crystal	space group	case	theory	calculated smallest direct gap [eV]	observed
1T-HfS2	-	+1.5% (0001) biaxial strain	DFT-LDA	1.649	-
Lu2O3	P-3m1	keeping the La2O3 lattice	r²SCANh	4.101	unstrained Lu2O3 (cubic, Ia-3): band gap = 5.8 eV